{"formula": "wz-Zn0.67Mg0.33O with Al and compensating vacancies on 4.17% and 2.08% of the cation lattice sites, respectively", "case": "stress-free, one quasi-random Zn29Mg16Al2O48 cell, lowest unconstrained path found for polarization reversal in 48 formula units", "xc": "HSE06 on r²SCAN+rVV10 geometries", "theoretical bandgap (at the transition state) [eV]": 3.3}
{"formula": "amorphous HfO2 with 6.7 OH per nm², then modified (added HCl: 6.7 per nm²)", "case": "recoil ejection of H3O from the surface, kick along the outward normal to the group H3O as a whole, which has no covalent bonds to the surface and whose O lies 0.41 Å below the highest atom, 1.19 nm² cell at 0 K, one trajectory after a recoil of 3.361 eV, the departing fragment being the kicked atoms with any ligands that hung on them, less any that have broken away", "xc": "r²SCAN molecular dynamics", "remark": "may be off, as the trajectory didn't conserve energy well; a learned potential made the glass", "fragment rise at 102.64 fs [Å]": 3.51, "fragment rise at 126.38 fs [Å]": 4.01}
{"formula": "4H-SiC", "case": "Cd dopant on a Si site (Cd_Si), 4H polytype, charge 0, spin 1, on the hexagonal site of Si, about Cs symmetry, nucleus: C with 4 Si at 1.88 to 1.89 Å, 2.89 Å from the atom with the most spin", "xc": "r²SCAN on HSE06 geometries", "remark": "in a test radical the isotropic part was over 25% off the all-electron value", "isotropic HFCC for ¹³C [MHz]": 8.06, "anisotropic ¹³C HFC A_aniso (A∥ = A_iso + 2A_aniso) [MHz]": 2.78}
{"formula": "amorphous In-Ga-Zn oxide (In:Ga:Zn = 1:4:1)", "case": "O atom (bonded to 1 In, 2 Ga and 1 Zn; 3.45 Å from the defect) at interstitial H (charge +1; as a hydroxyl; nearest metals Ga at 2.4 Å, In at 2.7 Å, Ga at 3.0 Å, Zn at 3.1 Å and Ga at 3.4 Å)", "xc": "HSE06 on r²SCAN geometries", "remark": "such values missed their lab check; a learned potential made the glass; the sign means little, as η is near 1", "¹⁷O quadrupolar coupling constant C_Q [MHz]": -2.05}